crystal & case & method & remark & result \\
\hline
amorphous In-Ga-Zn-O (In:Ga:Zn = 2:3:1) & O atom (bonded to 1 In and 2 Ga; 2.77 Å from the defect) at an O vacancy (charge 0; the missing O was bonded to 1 In and 2 Ga; nearest metals Ga at 1.6 Å, Ga at 1.6 Å, In at 2.3 Å, Ga at 3.5 Å and Ga at 3.8 Å) & r2SCAN meta-GGA & such values missed their lab check; a learned potential made the glass; the sign means little, as η is near 1 & quadrupole coupling C_Q of ¹⁷O 4.20 MHz; field-gradient asymmetry η 0.91 \\
amorphous In-Ga-O with In:Ga = 1:2 & O atom (of a hydroxyl; neighbours Ga at 1.95 Å (which has 5 O), Ga at 2.06 Å (5 O), In at 2.39 Å (6 O); H at 0.973 Å; 0.97 Å from the defect) at interstitial H (charge +1; as a hydroxyl; nearest metals Ga at 2.3 Å, Ga at 2.4 Å, In at 2.8 Å, Ga at 3.0 Å and Ga at 3.0 Å) & r2SCAN meta-GGA & such values missed their lab check; a learned potential made the glass & quadrupole coupling C_Q of ¹⁷O 6.55 MHz; field-gradient asymmetry η 0.78 \\
amorphous In-Ga oxide (In:Ga = 3:1) & O atom (bonded to 4 In; 4.00 Å from the defect) at an O vacancy (charge +2; the missing O was bonded to 3 In and 1 Ga; nearest metals In at 1.9 Å, In at 2.2 Å, Ga at 2.4 Å, In at 2.6 Å and In at 3.3 Å) & r2SCAN meta-GGA & such values missed their lab check; a learned potential made the glass; the sign means little, as η is near 1 & quadrupole coupling C_Q of ¹⁷O -2.38 MHz; field-gradient asymmetry η 0.91 \\
amorphous Ga-Zn-O with Ga:Zn = 5:1 & O atom (bonded to 3 Ga at 1.89 to 1.96 Å) (the lower in coupling of 2 such), pristine structure from quench run 4 & r2SCAN meta-GGA & such values missed their lab check; a learned potential made the glass & quadrupole coupling C_Q of ¹⁷O 4.07 MHz; field-gradient asymmetry η 0.12 \\
amorphous In-Zn-O with In:Zn = 1:5 & O atom (bonded to 4 Zn; 3.44 Å from the defect) at interstitial H (charge -1; as a hydroxyl; nearest metals Zn at 2.4 Å, Zn at 2.5 Å, Zn at 2.7 Å, Zn at 2.8 Å and Zn at 2.8 Å) & HSE06 on r2SCAN geometries & such values missed their lab check; a learned potential made the glass; it may ionize in a larger cell; metals trap two of the electrons, and in HSE06 such forms are almost never as stable as charge +1 & quadrupole coupling C_Q of ¹⁷O -1.41 MHz \\
amorphous Ga-Zn-O with Ga:Zn = 1:2 & O atom (bonded to 1 Ga and 2 Zn; 3.74 Å from the defect) at interstitial H (charge +1; as a hydroxyl; nearest metals Zn at 2.4 Å, Zn at 2.4 Å, Zn at 2.4 Å, Ga at 2.6 Å and Zn at 2.8 Å) & HSE06 on r2SCAN geometries & such values missed their lab check; a learned potential made the glass; includes a lasting rearrangement of the glass & quadrupole coupling C_Q of ¹⁷O 5.34 MHz \\
amorphous Ga-Zn-O with Ga:Zn = 2:1 & O atom (bonded to 2 Ga and 1 Zn; 2.80 Å from the defect) at an O vacancy (charge +2; the missing O was bonded to 2 Ga and 1 Zn; nearest metals Ga at 1.8 Å, Zn at 2.3 Å, Ga at 2.4 Å, Ga at 3.1 Å and Ga at 3.1 Å) & LAK on r2SCAN geometries & such values missed their lab check; a learned potential made the glass & quadrupole coupling C_Q of ¹⁷O 5.94 MHz \\
amorphous In-Ga-Zn oxide (In:Ga:Zn = 3:2:1) & O atom (bonded to 3 In and 1 Zn; 3.46 Å from the defect) at an O vacancy (charge 0; the missing O was bonded to 2 In, 1 Ga and 1 Zn; nearest metals Ga at 1.5 Å, In at 2.1 Å, In at 2.6 Å, Zn at 2.9 Å and Zn at 3.0 Å) & LAK on r2SCAN geometries & such values missed their lab check; a learned potential made the glass & quadrupole coupling C_Q of ¹⁷O 2.18 MHz \\
amorphous In-Ga-Zn-O (In:Ga:Zn = 1:4:1) & O atom (bonded to 1 In and 2 Ga; 3.01 Å from the defect) at an O vacancy holding one H (charge +1; as H on metal; the missing O was bonded to 2 Ga; nearest metals Ga at 1.8 Å, Ga at 2.4 Å, Zn at 2.7 Å, Ga at 2.9 Å and Zn at 3.0 Å) & HSE06 on r2SCAN geometries & such values missed their lab check; a learned potential made the glass & quadrupole coupling C_Q of ¹⁷O 5.61 MHz \\
amorphous In-Ga-Zn-O (In:Ga:Zn = 1:1:4) & O atom (bonded to 1 In, 2 Ga and 1 Zn; 3.19 Å from the defect) at interstitial H (charge -1; as H on metal; nearest metals Zn at 1.9 Å, In at 1.9 Å, Zn at 2.2 Å, Zn at 2.5 Å and Zn at 3.2 Å) & HSE06 on r2SCAN geometries & such values missed their lab check; a learned potential made the glass; usually not the lowest form at this charge; includes a lasting rearrangement of the glass & quadrupole coupling C_Q of ¹⁷O 2.92 MHz \\
amorphous In-Ga-Zn-O (In:Ga:Zn = 1:3:2) & O atom (bonded to 1 In, 2 Ga and 1 Zn; 2.91 Å from the defect) at an O vacancy (charge +2; the missing O was bonded to 3 Ga and 1 Zn; nearest metals Ga at 2.1 Å, Ga at 2.3 Å, Ga at 2.3 Å, Zn at 2.4 Å and Ga at 3.0 Å) & HSE06 on r2SCAN geometries & such values missed their lab check; a learned potential made the glass & quadrupole coupling C_Q of ¹⁷O -2.22 MHz \\
amorphous In-Zn-O with In:Zn = 1:1 & O atom (bonded to 2 In and 2 Zn; 3.40 Å from the defect) at an O vacancy (charge 0; the missing O was bonded to 1 In and 3 Zn; nearest metals In at 1.5 Å, Zn at 1.9 Å, Zn at 2.2 Å, Zn at 2.9 Å and Zn at 3.3 Å) & HSE06 on r2SCAN geometries & such values missed their lab check; a learned potential made the glass & quadrupole coupling C_Q of ¹⁷O 2.34 MHz \\
amorphous In-Zn-O with In:Zn = 5:1 & O atom (of a hydroxyl; neighbours In at 2.12 Å (which has 6 O), In at 2.24 Å (4 O), In at 2.50 Å (6 O); H at 1.003 Å; 1.0 Å from the defect) at interstitial H (charge -1; as a hydroxyl; nearest metals Zn at 2.4 Å, In at 2.6 Å, In at 2.9 Å, In at 3.0 Å and In at 3.0 Å) & r2SCAN meta-GGA & such values missed their lab check; a learned potential made the glass; the structure isn't a minimum in HSE06; it may ionize in a larger cell; metals trap two of the electrons, and in HSE06 such forms are almost never as stable as charge +1; includes a lasting rearrangement of the glass & quadrupole coupling C_Q of ¹⁷O -4.62 MHz; field-gradient asymmetry η 0.51 \\
amorphous In-Ga-O with In:Ga = 1:1 & O atom (neighbours Ga at 1.81 Å (which has 4 O), Ga at 1.92 Å (5 O), In at 2.22 Å (5 O); 3.31 Å from the defect) at an O vacancy holding one H (charge -1; as H on metal; the missing O was bonded to 3 In and 1 Ga; nearest metals Ga at 1.5 Å, In at 2.4 Å, In at 2.4 Å, In at 2.5 Å and Ga at 3.6 Å) & r2SCAN meta-GGA & such values missed their lab check; a learned potential made the glass; it may ionize in a larger cell; metals trap two of the electrons, and in HSE06 such forms are almost never as stable as charge +1; the sign means little, as η is near 1 & quadrupole coupling C_Q of ¹⁷O -5.37 MHz; field-gradient asymmetry η 0.99 \\
amorphous In-Ga-Zn-O (In:Ga:Zn = 2:1:2) & O atom (bonded to 2 Ga and 2 Zn; 3.02 Å from the defect) at interstitial H (charge +1; as a hydroxyl; nearest metals Ga at 2.4 Å, Zn at 2.4 Å, Ga at 2.9 Å, Zn at 3.0 Å and In at 3.3 Å) & LAK on r2SCAN geometries & such values missed their lab check; a learned potential made the glass & quadrupole coupling C_Q of ¹⁷O -3.47 MHz \\
amorphous In-Zn-O with In:Zn = 2:1 & O atom (bonded to 3 In and 1 Zn; 3.32 Å from the defect) at an O vacancy (charge +2; the missing O was bonded to 2 In and 1 Zn; nearest metals In at 2.4 Å, Zn at 2.6 Å, In at 2.8 Å, In at 3.0 Å and In at 3.1 Å) & LAK on r2SCAN geometries & such values missed their lab check; a learned potential made the glass; the sign means little, as η is near 1 & quadrupole coupling C_Q of ¹⁷O -2.23 MHz \\